DFT results

| Crystal | Case | Theory | Remark | Mean NN distance d_NN of H [Å] | Smallest interatomic separation between H and its nearest neighbors (NN) [Å] | Maximum nearest-neighbour distance of H [Å] | Displacement of the H atom from its ideal lattice site [Å] | ⟨d_NN⟩ of the replaced atom in the pure host [Å] |
|---|---|---|---|---|---|---|---|---|
| rutile GeO2:H (P42/mnm) with H_O on 3.12% of O sites, 2.2×10²¹ cm⁻³ | periodic array of neutral dopants, at the undoped r2SCAN lattice, site symmetry mm2 | DFT (r2SCAN) | not checked against measurements | 1.954 | 1.841 | 2.179 | 0.12 | 1.888 |